tetragonal LaCuSb2 in P4/nmm, No. 129 was studied in r²SCAN+rVV10, where its D(E) averaged from about 0.2 eV below to about 0.2 eV above E_F equals 0.292 states/eV per atom.